DFT results

Formula; Symmetry; System; Functional; Result; expt.
Y3U2O10; C2/m, No. 12; -; r²SCAN; average volume per atom 12.6 Å3/atom; -
Eu2Zn2P3; C2/m; (111) surface; r2SCAN+rVV10; surface energy γ 0.92 J/m2; -
BiCd2AlO6; R3, No. 146; -; r2SCAN+rVV10; B_0 154 GPa; -
Sc3AuN; Imma, No. 74; Va_N^{0} center, N-rich conditions; r²SCAN; defect formation enthalpy ΔH_f 4.53 eV; -
Mg7HgCd8Te8Se8; P1, No. 1; -; HSEsol; average volume per atom 30.1 Å3/atom; -
ZrSiO4; F-43m, No. 216; -; r²SCAN; "G-modulus 21 GPa; modulus of elasticity in tension 59 GPa"; ZrSiO4 (zircon, I41/amd): shear modulus = 108.92 GPa (single crystal, 298 K, Hill average from single-crystal elastic constants, ultrasonic pulse), Young's modulus = 230 GPa (298 K)
Ag5Au3S4; P1; -; r²SCAN; average volume per atom 22.6 Å3/atom; -
ZrMo3B2C2; Amm2, No. 38; (110) surface plane; r²SCAN; "E_ad of N using r²SCAN -1.49 eV; E_ad of O using r²SCAN -1.42 eV; E_ads(N) − E_ads(O) (r2SCAN) -0.06 eV"; -
HgBeTe2; I-42d, No. 122; -; an optimally tuned hybrid (PBE-based); "SR exact-exchange weight from optimal tuning 30.2 %; second central moment of the Wannier function used in the tuning procedure 4.20 Å²"; -
Zn26BeO27; F-43m, No. 216; -; HSE; heat of formation -1.57 eV/atom; -
TiCrC2; P63/mmc; -; r2SCAN+rVV10; "G-modulus 195 GPa; modulus of elasticity in tension 470 GPa"; -
MgZn2Se3; Cc, No. 9; (010) surface plane, against: ZnSe; band alignment in G0W0 (on r2SCAN's bands); "IP (G0W0) 7.19 eV; electron affinity from one-shot GW 3.87 eV; G0W0 conduction band offset relative to ZnSe 0.17 eV; G0W0 valence band offset (hole barrier) from ZnSe 0.33 eV; minimum carrier injection barrier from ZnSe in G0W0 0.17 eV"; -
Ba4Zn3Al; Pmm2, No. 25; (100) surface plane; r²SCAN; adsorption energy of the undissociated NH3 molecule with the r²SCAN meta-GGA -0.62 eV; -
FeCo6Ga3; P2_1/m, No. 11; (10-2) surface plane; RPBE; "RPBE adsorption energy of O -0.01 eV; energy of adsorption of CO (GGA-RPBE) -1.53 eV; RPBE ΔΔE_ads (O − CO) 1.52 eV"; -
Ti3C2N; Immm; (010) surface; RPBE; energy of adsorption of CO (GGA-RPBE) -0.74 eV; -
Ca2InAsN4; Pmn2_1, No. 31; (110) surface plane; r²SCAN; ionisation energy 3.40 eV; -